r2SCAN+rVV10 run on RbNaTe (Pnma) finished: V/N = 35.4 Å³/atom
r2SCAN+rVV10 run on CuFeGa2Te4 (P3m1) finished: enthalpy of formation = -0.24 eV per atom
G0W0 from r2SCAN run on orthorhombic SrZrO₃ (Pnma) finished: G0W0-corrected r2SCAN minimum direct band gap = 5.94 eV, smallest vertical gap minus band gap by single-shot GW on r2SCAN orbitals = 0.03 eV
LDA run on hexagonal rhenium osmium boride (ReOsB₄) (P6̄m2) finished: 58.4 nm reflectivity calculated with time-dependent DFT = 41.9 %, 30.4 nm reflectivity calculated with time-dependent DFT = 1.16 %, TDDFT absorption depth at 58.4 nm = 5.6 nm, TDDFT absorption depth at 30.4 nm = 32.2 nm
GGA-PBE run on orthorhombic lithium hafnium nitride (LiHf₂N₃) (Immm) finished: hole DOS mass = 0.792 m₀, vertical energy spacing from the valence band edge to the next band below = 0.34 eV
r²SCAN run on tetragonal Pt₂TiGa intermetallic (I4/mmm) finished: magnetic moment = 0.21 Bohr magnetons per atom
r²SCAN run on Cd4Al6O12Se (I-43m) finished: magnetic moment = 0.00 Bohr magnetons per atom
r2SCAN+rVV10 run on Ga2Se3 (R3m) finished: enthalpy of formation = -0.61 eV per atom [measured: Ga2Se3 (phase not stated): formation enthalpy = -0.84127 eV/atom (298 K)]
DD-r2SCANH with spin-orbit coupling run on orthorhombic PbZnVO₄(OH) (P2₁2₁2₁) finished: DD-r²SCANH E_g(min. direct) − E_g(fundamental) = 0.01 eV
r²SCAN run on rhombohedral indium aluminum selenide (InAlSe₃) (R3m) finished: calculated bandgap = 1.52 eV
r²SCAN run on scheelite-type AgReO₄ finished: electron effective mass for density of states calculations = 1.93 m₀, smallest principal value of the conduction-band effective mass tensor = 1.06 m₀, electron effective mass in the heaviest direction = 1.97 m₀, interband spacing to the next-higher band at the electron band edge = 0.57 eV, hole DOS mass = 12.79 m₀, hole effective mass in the lightest direction = 2.50 m₀
linear response in PBEsol run on SrPdN (P42/mmc) finished: λ = 0.09